* As1 Ga2 P1 (R3m), (11-20) surface, t_film = 3.9 Å: DFT (r2SCAN) electron affinity (EA) 3.65 eV